{"compound": "gas-phase insertion Ti(CH3)2Cp2 + SiH2 → Ti(SiH2CH3)(CH3)Cp2", "method": "ωB97X-D3(BJ)", "Hirshfeld partial charge on Ti in the reaction product [e]": 0.23, "Hirshfeld partial charge on Si in the reaction product [e]": 0.16}